Computed values

Q: What does our DFT code (r²SCAN) give for niobium-doped WS2 containing 20 mol% MoS2, with a dopant concentration of 10^16 cm⁻³, grown at 700 °C and anion share 1 (remark: in holes, at the solubility limit)?
A: The log10 of the doping limit per cm³ is 20.35.

Q: What does VASP (PBEsol with hybrid band edges) give for Al-doped 4H-SiC (N_Al = 10^19.1 cm⁻³, T_growth = 1900 °C, anion share = 1) (remark: in holes, at the solubility limit)?
A: The log10 of the doping limit per cm³ is 17.52.

Q: What does VASP (PBEsol) give for GaAs, doped with 10^15.5 cm⁻³ Mg, grown at 550 °C with anion share 0.42 (remark: in holes, at the solubility limit)?
A: The log10 of the doping limit per cm³ is 18.80.

Task: estimate the HSE06 defect energies with mass action result for niobium-doped WSe2 with a dopant concentration of 10^19.5 cm⁻³, annealed at 425 °C after growth at 1000 °C, an anion share of 0.3 and a hydrogen partial pressure of 10^−3.5 bar (remark: in holes, at the solubility limit).
Answer: log10 of the doping limit per cm³ 20.96

Task: estimate the VASP (PBEsol with hybrid band edges) result for BP with Be impurities at 10^19.2 cm⁻³, grown at 1100 °C under conditions corresponding to 0.5 on a scale from anion-poor (0) to anion-rich (1) (remark: in holes, at the solubility limit).
Answer: log10 of the doping limit per cm³ 18.64

Task: estimate the VASP (PBEsol with hybrid band edges) result for GaSb with Cd impurities at 10^18.92 cm⁻³, grown at 400 °C under conditions corresponding to 0.5 on a scale from anion-poor (0) to anion-rich (1) (remark: in holes, at the solubility limit).
Answer: log10 of the doping limit per cm³ 19.14

Q: What does VASP (PBEsol) give for Si grown at 1050 °C and doped with B to 10^18.9 cm⁻³ (remark: in holes, at the solubility limit)?
A: The log10 of the doping limit per cm³ is 20.00.

Q: What does our DFT code (r²SCAN) give for CuGaO2 doped to 10^18 cm⁻³ with magnesium, grown at 910 °C in 10^0 bar of hydrogen with anion and copper shares of 0.7 and 1 respectively, and subsequently annealed at 600 °C (remark: hydrogen from H2 or its compound with the anion, whichever gives it the lower chemical potential; in holes, at the solubility limit)?
A: The log10 of the doping limit per cm³ is 21.45.

Task: estimate the DFT code (r²SCAN) result for a MoS2–WS2 alloy (5% WS2) with tantalum and oxygen doping levels of 10^20.6 and 10^16.3 cm⁻³, respectively, grown at 1100 °C (anion share 0, hydrogen pressure 10^−4 bar) and post-annealed at 675 °C (remark: hydrogen from H2 or its compound with the anion, whichever gives it the lower chemical potential; in holes, at the solubility limit).
Answer: log10 of the doping limit per cm³ 20.87

Task: estimate the DFT code (r²SCAN) result for aluminum-doped 4H-SiC with a doping concentration of 10^19.3 cm⁻³, grown at 2175 °C, an anion share of 1 and a hydrogen pressure of 10^−1 bar (remark: hydrogen from H2 or its compound with the anion, whichever gives it the lower chemical potential; in holes, at the solubility limit).
Answer: log10 of the doping limit per cm³ 20.63

Q: What does HSE (33% exact exchange) defect energies in mass action give for AlSb with Be impurities at 10^19.9 cm⁻³, grown at 900 °C under conditions corresponding to 0.7 on a scale from anion-poor (0) to anion-rich (1) (remark: in holes, at the solubility limit)?
A: The log10 of the doping limit per cm³ is 19.61.

Q: What does HSE06 defect energies with mass action give for WS2 with Nb impurities at 10^20.28 cm⁻³, grown at 900 °C under conditions corresponding to 0 on a scale from anion-poor (0) to anion-rich (1) (remark: in holes, at the solubility limit)?
A: The log10 of the doping limit per cm³ is 19.17.

Q: What does our DFT code (r²SCAN) give for MoS2 with Ti impurities at 10^20.5 cm⁻³, grown at 1100 °C under conditions corresponding to 0.3 on a scale from anion-poor (0) to anion-rich (1) (remark: in holes, at the solubility limit)?
A: The log10 of the doping limit per cm³ is 18.02.

Q: What does our DFT code (r²SCAN) give for Ge grown at 800 °C and doped with Ga to 10^20.22 cm⁻³ (remark: in holes, at the solubility limit)?
A: The log10 of the doping limit per cm³ is 20.88.

Q: What does VASP (PBEsol with hybrid band edges) give for SnSe with Na impurities at 10^18.85 cm⁻³, grown at 300 °C under conditions corresponding to 1 on a scale from anion-poor (0) to anion-rich (1) (remark: in holes, at the solubility limit)?
A: The log10 of the doping limit per cm³ is 19.42.

Q: What does HSE (33% exact exchange) defect energies in mass action give for GaAs with Be impurities at 10^19.3 cm⁻³, grown at 750 °C under conditions corresponding to 0.6 on a scale from anion-poor (0) to anion-rich (1) (remark: in holes, at the solubility limit)?
A: The log10 of the doping limit per cm³ is 19.86.